formula	space group	system	method	remark	result
Hf3WC4	Pm-3m, #221	-	HSE	-	N(E) within ~0.2 eV of E_F 0.212 states/eV per atom
NbNi6Si	P-6m2, #187	-	SCAN+rVV10	-	N(E) within ~0.2 eV of E_F 0.381 states/eV per atom
Nb2Co	I4/mcm, #140	-	optB88-vdW	-	N(E) within ~0.2 eV of E_F 0.939 states/eV per atom
SnPb2CGe2	I-4m2, #119	+1.8% [001]/[110] shear strain	PBEsol+D3(BJ)	-	N(E) within ~0.2 eV of E_F 0.276 states/eV per atom
Sn5Si2C	P3m1, #156	-	HSE	-	N(E) within ~0.2 eV of E_F 0.139 states/eV per atom
LaAlSn	P-6m2, #187	-	GGA-PBEsol	-	N(E) within ~0.2 eV of E_F 0.218 states/eV per atom
AgLaCoAl2	P4/mmm	-	DFT-LDA	-	N(E) within ~0.2 eV of E_F 0.568 states/eV per atom
Cu2SnO3	Imm2	-	LDA+U	-	N(E) within ~0.2 eV of E_F 0.139 states/eV per atom
Ti4RuPd	P4/mmm, #123	(001) biaxial strain, ε = -2%	GGA-PBEsol	doubtful: the average over energy may be far from the value at the Fermi level itself, and can even change the other way	N(E) within ~0.2 eV of E_F 0.702 states/eV per atom
Sr2PdPt	R3m, #160	-	WC	-	N(E) within ~0.2 eV of E_F 0.677 states/eV per atom; mean Fermi speed 2.506 10⁵ m/s; VRH shear modulus G 8.78 GPa; polycrystalline Young's modulus (Hill) 24.30 GPa; single-crystal elastic constant C11 86.45 GPa; single-crystal elastic constant C12 53.60 GPa
Ir3Zn	P-6m2, #187	-	r²SCAN	-	N(E) within ~0.2 eV of E_F 0.885 states/eV per atom; mean Fermi speed 4.238 10⁵ m/s
CaRu2SiGe	I4mm	on the lattice of CaCo2SiGe	GGA-PBEsol	-	N(E) within ~0.2 eV of E_F 0.661 states/eV per atom; ħω_p (directional average) 4.671 eV; Drude ħω_p (ab-plane component) 4.955 eV; Drude plasma energy ħω_p along the c axis 4.045 eV; orientation-averaged ρλ product 10.06 10⁻¹⁶ Ω m²; ρ_0λ within the basal plane 9.094 10⁻¹⁶ Ω m²